DFT results

fcc-Cu(110) + 1 O adatom/cell, periodic surface cell of 108 Å² by r2SCAN → mean interatomic distance of bonded Cu–O pairs linking added atoms and substrate 2.08 Å